Simulation summary

Within MACE-MPA-0 (machine-learned potential), rhombohedral Co2LaSi (space group R-3m) is found to have a modulus of rigidity (Hill average) of 34.91 GPa, a Young's modulus (Voigt–Reuss–Hill average) of 91.74 GPa, a c11 of 170.9 GPa, a c12 of 50.62 GPa, a c13 of 46.45 GPa and a c33 of 121.5 GPa.
Rb2SiH6 (space group Fm-3m) was studied in MACE-MPA-0 (machine-learned potential), where its modulus of rigidity (Hill average) equals 10.07 GPa, its Young's modulus (Voigt–Reuss–Hill average) equals 26.74 GPa, its c11 equals 39.52 GPa, its c12 equals 19.10 GPa, its c44 equals 9.98 GPa and its Γ-point frequency of the computational cell's topmost phonon branch equals 1753 1/cm.
cubic GaAuYMg (space group F-43m) was studied in HSE06, where its modulus of rigidity (Hill average) equals 28.33 GPa, its Young's modulus (Voigt–Reuss–Hill average) equals 75.58 GPa, its c11 equals 100.1 GPa, its c12 equals 63.87 GPa, its c44 equals 38.25 GPa and its Poisson's ratio (Hill) equals 0.334.
triclinic Sc2MgSeS2Te (space group P1) was studied in PBEsol, where its modulus of rigidity (Hill average) equals 7.66 GPa, its Young's modulus (Voigt–Reuss–Hill average) equals 20.64 GPa, its Poisson's ratio (Hill) equals 0.348, its longitudinal wave velocity of the polycrystalline aggregate equals 3.207 km s⁻¹ and its vt (polycrystal) equals 1.548 km s⁻¹.
Within PET-OMAD-S (machine-learned potential), rhombohedral Al3In2P3Sb2 (space group R3m) is found to have a modulus of rigidity (Hill average) of 26.31 GPa, a Young's modulus (Voigt–Reuss–Hill average) of 68.95 GPa, a c11 of 97.59 GPa, a c12 of 43.67 GPa, a c13 of 35.21 GPa and a c33 of 122.3 GPa.
BeOsSn (space group I4mm) was studied in PBEsol, where its modulus of rigidity (Hill average) equals 117.4 GPa, its Young's modulus (Voigt–Reuss–Hill average) equals 287.9 GPa, its c11 equals 343.7 GPa, its c12 equals 115.0 GPa, its c13 equals 95.58 GPa and its c33 equals 284.8 GPa.
Within PET-OMat-S (machine-learned potential), tetragonal Mo5Hf (space group P4/mmm) is found to have a modulus of rigidity (Hill average) of 88.41 GPa, a Young's modulus (Voigt–Reuss–Hill average) of 233.3 GPa, a c11 of 375.1 GPa, a c12 of 144.6 GPa, a c13 of 137.9 GPa and a c33 of 346.9 GPa.
Within PBEsol, Ga5N3O3 (space group Pmm2) is found to have a modulus of rigidity (Hill average) of 47.13 GPa, a Young's modulus (Voigt–Reuss–Hill average) of 124.2 GPa, a Γ-point frequency of the computational cell's topmost phonon branch of 832.6 1/cm, a Poisson's ratio (Hill) of 0.317, a longitudinal wave velocity of the polycrystalline aggregate of 5.728 km s⁻¹ and a vt (polycrystal) of 2.964 km s⁻¹.
monoclinic CdAlZn4Ti6 (space group C2/m) was studied in r²SCAN (remark: doubtful), where its modulus of rigidity (Hill average) equals 63.98 GPa, its Young's modulus (Voigt–Reuss–Hill average) equals 161.2 GPa, its Γ-point frequency of the computational cell's topmost phonon branch equals 339.6 1/cm, its ΔE_mix vs. Cmmm Ti3Zn2Cd and Cmmm Ti3Zn2Al equals -14.89 meV atom⁻¹, its Poisson's ratio (Hill) equals 0.260 and its longitudinal wave velocity of the polycrystalline aggregate equals 5.767 km s⁻¹.
orthorhombic SnMoTa3P3 (space group Amm2) was studied in PET-OMAD-S (machine-learned potential), where its modulus of rigidity (Hill average) equals 82.37 GPa, its Young's modulus (Voigt–Reuss–Hill average) equals 214.0 GPa, its Poisson's ratio (Hill) equals 0.299, its longitudinal wave velocity of the polycrystalline aggregate equals 5.177 km s⁻¹, its vt (polycrystal) equals 2.772 km s⁻¹ and its θD from elastic constants equals 362.3 K.
TiP2S6 (space group R3) was studied in PET-OMAD-S+D3(BJ) (machine-learned potential), where its modulus of rigidity (Hill average) equals 22.67 GPa, its Young's modulus (Voigt–Reuss–Hill average) equals 52.43 GPa, its c11 equals 75.81 GPa, its c12 equals 14.89 GPa, its c13 equals 2.76 GPa and its c33 equals 46.56 GPa.
tetragonal MgRbP (space group P4/nmm) was studied in PET-MAD-S 1.6 (machine-learned potential), where its modulus of rigidity (Hill average) equals 21.26 GPa, its Young's modulus (Voigt–Reuss–Hill average) equals 51.24 GPa, its c11 equals 75.80 GPa, its c12 equals 6.64 GPa, its c13 equals 16.30 GPa and its c33 equals 38.56 GPa.
rhombohedral CuLiBaSi (space group R3m) was studied in PET-MAD-S 1.6 (machine-learned potential), where its modulus of rigidity (Hill average) equals 23.07 GPa, its Young's modulus (Voigt–Reuss–Hill average) equals 58.17 GPa, its c11 equals 103.5 GPa, its c12 equals 18.01 GPa, its c13 equals 19.07 GPa and its c33 equals 57.72 GPa.
orthorhombic barium azide (space group Fddd) was studied in PET-MAD-S 1.6 (machine-learned potential), where its modulus of rigidity (Hill average) equals 13.78 GPa, its Young's modulus (Voigt–Reuss–Hill average) equals 36.40 GPa, its Poisson's ratio (Hill) equals 0.321, its longitudinal wave velocity of the polycrystalline aggregate equals 4.153 km s⁻¹, its vt (polycrystal) equals 2.133 km s⁻¹ and its θD from elastic constants equals 274.8 K.
tetragonal Pt4Mo (space group I4/m) was studied in MEAM (force field), where its modulus of rigidity (Hill average) equals 66.59 GPa, its Young's modulus (Voigt–Reuss–Hill average) equals 184.6 GPa, its c11 equals 362.6 GPa, its c12 equals 233.8 GPa, its c13 equals 230.4 GPa and its c33 equals 327.1 GPa.
Within SevenNet-0 (machine-learned potential), Sc2RuIr (space group P4/mmm) is found to have a modulus of rigidity (Hill average) of 39.27 GPa, a Young's modulus (Voigt–Reuss–Hill average) of 108.6 GPa, a c11 of 209.2 GPa, a c12 of 130.1 GPa, a c13 of 125.2 GPa and a c33 of 210.6 GPa.
trigonal Ga2AlPd2Y (space group P-3m1) was studied in PET-OMat-S (machine-learned potential), where its modulus of rigidity (Hill average) equals 33.17 GPa, its Young's modulus (Voigt–Reuss–Hill average) equals 88.97 GPa, its c11 equals 172.0 GPa, its c12 equals 83.89 GPa, its c13 equals 60.99 GPa and its c33 equals 112.8 GPa.
cubic In4Cu (space group Pm-3m) was studied in PET-OMat-S (machine-learned potential), where its modulus of rigidity (Hill average) equals 6.39 GPa, its Young's modulus (Voigt–Reuss–Hill average) equals 18.11 GPa, its c11 equals 60.94 GPa, its c12 equals 23.85 GPa, its c44 equals 2.52 GPa and its Poisson's ratio (Hill) equals 0.417.
trigonal PbGe12Si3 (space group P3m1) was studied in PET-OMAD-S (machine-learned potential), where its modulus of rigidity (Hill average) equals 34.87 GPa, its Young's modulus (Voigt–Reuss–Hill average) equals 88.41 GPa, its c11 equals 112.2 GPa, its c12 equals 40.99 GPa, its c13 equals 34.20 GPa and its c33 equals 128.1 GPa.
orthorhombic In4NP2Bi (space group Pmm2) was studied in PBEsol, where its modulus of rigidity (Hill average) equals 17.51 GPa, its Young's modulus (Voigt–Reuss–Hill average) equals 48.11 GPa, its Poisson's ratio (Hill) equals 0.373, its longitudinal wave velocity of the polycrystalline aggregate equals 3.756 km s⁻¹, its vt (polycrystal) equals 1.688 km s⁻¹ and its θD from elastic constants equals 193.5 K.
trigonal lithium hexafluorotitanate (space group P-31m) was studied in PET-MAD-S 1.6+D3(BJ) (machine-learned potential), where its modulus of rigidity (Hill average) equals 45.91 GPa, its Young's modulus (Voigt–Reuss–Hill average) equals 112.3 GPa, its c11 equals 115.4 GPa, its c12 equals 33.04 GPa, its c13 equals 44.14 GPa and its c33 equals 140.4 GPa.
Within PET-OMat-S (machine-learned potential), orthorhombic Mn2Gd2Si5Ge (space group Amm2) is found to have a modulus of rigidity (Hill average) of 52.44 GPa, a Young's modulus (Voigt–Reuss–Hill average) of 135.2 GPa, a Poisson's ratio (Hill) of 0.289, a longitudinal wave velocity of the polycrystalline aggregate of 5.315 km s⁻¹, a vt (polycrystal) of 2.893 km s⁻¹ and a θD from elastic constants of 374.5 K.
Within LDA, MgBe3O4 (space group Cm) is found to have a modulus of rigidity (Hill average) of 88.13 GPa, a Young's modulus (Voigt–Reuss–Hill average) of 229.2 GPa, a Γ-point frequency of the computational cell's topmost phonon branch of 891.3 1/cm, a ΔE_mix vs. P63mc BeO and P63mc MgO of 131.4 meV atom⁻¹, a Poisson's ratio (Hill) of 0.300 and a longitudinal wave velocity of the polycrystalline aggregate of 10.10 km s⁻¹.
Within MACE-MPA-0 (machine-learned potential), triclinic TlRb3CsBr5 (space group P1) is found to have a modulus of rigidity (Hill average) of 6.13 GPa, a Young's modulus (Voigt–Reuss–Hill average) of 15.70 GPa, a Γ-point frequency of the computational cell's topmost phonon branch of 98.05 1/cm, a ΔE_mix vs. I4 Cs4TlBr5 and I4 Rb4TlBr5 of 3.269 meV atom⁻¹, a Poisson's ratio (Hill) of 0.280 and a longitudinal wave velocity of the polycrystalline aggregate of 2.301 km s⁻¹.